Simulation summary

Sn2TlHf4 (Cmmm) was studied in PBE (remark: doubtful: it includes the strain energy of another functional's geometry), where its mixing energy relative to Hf4Tl3 and Hf4Sn3 in the P6/mmm structure equals -4.995 meV atom⁻¹.